Simulation summary

tetragonal PtTiCaSrO<sub>6</sub> (I-4) / r2SCAN0 (remark: doubtful: the cell and its end members may not have kept one structure) / energy of mixing ΔE<sub>mix</sub> (reference states: Sr<sub>2</sub>TiPtO<sub>6</sub> and Ca<sub>2</sub>TiPtO<sub>6</sub>, both in space group I4/m): 7.064 meV atom⁻¹